* monoclinic MgScNb$_2$N$_4$ in P2/m, C substitutional on N (next to 2 Mg, 3 Nb and 1 Sc), 1 in 16: DFT-HSE06 (remark: doubtful: the cells may differ in a second way, such as a distortion that only some of them made, so their differences needn't come from the stated change) substitution energy 0.98 eV
* orthorhombic HgZn$_2$S$_2$Te in Imm2, (100) face, 8.0 Å film: DFT-HSE06 surface energy 0.21 J/m²
* orthorhombic Y$_2$Au in Pnma: DFT-r2SCAN calculated band gap 0.00 eV
* tetragonal EuRhSi$_3$ in I4mm, neutral vacant Eu site, 25-atom cell, from the pure elements: DFT-r2SCAN (remark: doubtful: it includes the strain energy of another functional's geometry) formation energy 4.24 eV
* hexagonal Zr$_3$Rh$_2$AuAl$_3$ in P$\bar{6}$2m, neutral vacant Al site, 27-atom cell: DFT-r2SCAN density of states within about 0.4 eV of the Fermi level 0.430 states/eV per atom
* HfGeTe in P4/nmm, (100) surface, 9.6 Å film: DFT-HSE06 calculated band gap 0.00 eV
* CdZn2Se3 in P31m, (10-10) surface, 12.2 Å film: Stillinger-Weber (force field) surface energy 0.86 J/m²
* trigonal Si$_3$CGe$_2$ in P3m1, neutral vacant Ge site (site 1 of 2), 24-atom cell: rSCAN density of states within about 0.4 eV of the Fermi level 0.221 states/eV per atom